Computed values

P-4m2 phase of Si3Ge with bismuth substituted for 1.04% of its silicon atoms (3.8×10²⁰ dopants per cm³), ordered alloy, charge-neutral dopants repeated periodically, Si_2Ge_2-coordinated site, cell at the pristine-host r2SCAN lattice, site symmetry mm2 (C2v), spin-orbit omitted
functional: r²SCAN
remark: not checked against measurements; another form is close in energy, and other methods may prefer it
shift of the valence band edge on doping (aligned at the host's cores): -0.015 eV
spectral weight kept by the valence band edge: 99 %
share of the valence band edge on Bi: 1.4 %
shift of the conduction band edge on doping (aligned at the host's cores): -0.025 eV
spectral weight kept by the conduction band edge: 99 %
share of the conduction band edge on Bi: 0.9 %

monoclinic HfO2, Li_i-Ti_Hf pair, N↑ − N↓ equivalent to 1 μB at q = 0 and 2 μB at q = -1
functional: r²SCAN
remark: from an extrapolated curve; such values missed their lab check
relaxation energy (charge -1, from the geometry of charge 0): 0.68 eV
Huang Rhys factor (charge -1, from the geometry of charge 0): 13